{"formula": "SnSi3C2Ge2", "sg": "P3m1", "xc": "MACE-MPA-0 (machine-learned potential)", "remark": "without LO-TO splitting", "highest optical phonon frequency at Γ [cm-1]": 646}
{"formula": "V3Ti", "sg": "Cmcm", "xc": "MEAM (force field)", "remark": "doubtful: it relaxed to a cell whose proportions differ from the given one's by over 8%; without LO-TO splitting", "highest optical phonon frequency at Γ [cm-1]": 351}
{"formula": "CaRh2Al2", "sg": "P4/mbm", "xc": "PET-MAD-S 1.6 (machine-learned potential)", "remark": "without LO-TO splitting", "highest optical phonon frequency at Γ [cm-1]": 359}
{"formula": "GaY2Te", "sg": "Cmcm", "xc": "PET-OMat-S (machine-learned potential)", "remark": "without LO-TO splitting", "highest optical phonon frequency at Γ [cm-1]": 172}
{"formula": "BiCdKCl6", "sg": "P312", "xc": "DFT (PBEsol)", "remark": "without LO-TO splitting", "highest optical phonon frequency at Γ [cm-1]": 246}
{"formula": "Sc5GeS4", "sg": "I4/m", "xc": "PET-OMat-S (machine-learned potential)", "remark": "without LO-TO splitting", "highest optical phonon frequency at Γ [cm-1]": 297}
{"formula": "Fe5Al4Si", "sg": "P4/mmm", "xc": "r2SCAN meta-GGA", "remark": "doubtful: it relaxed to a cell whose proportions differ from the given one's by over 8%; without LO-TO splitting", "highest optical phonon frequency at Γ [cm-1]": 401}
{"formula": "Sr2GeNAs", "sg": "P21/m", "xc": "DFT (PBEsol)", "remark": "without LO-TO splitting", "highest optical phonon frequency at Γ [cm-1]": 643}
{"formula": "Cu4Pt7", "sg": "P-1", "xc": "DFT (PBEsol)", "remark": "without LO-TO splitting", "highest optical phonon frequency at Γ [cm-1]": 212}
{"formula": "CuAg2Au5", "sg": "I4/mmm", "xc": "DFT (PBEsol)", "remark": "without LO-TO splitting", "highest optical phonon frequency at Γ [cm-1]": 167}
{"formula": "Al5CuRu4", "sg": "P4/m", "xc": "DFT (PBEsol)", "remark": "without LO-TO splitting", "highest optical phonon frequency at Γ [cm-1]": 418}
{"formula": "Sn4GeTe5", "sg": "I4", "xc": "DFT (PBEsol)", "remark": "without LO-TO splitting", "highest optical phonon frequency at Γ [cm-1]": 116}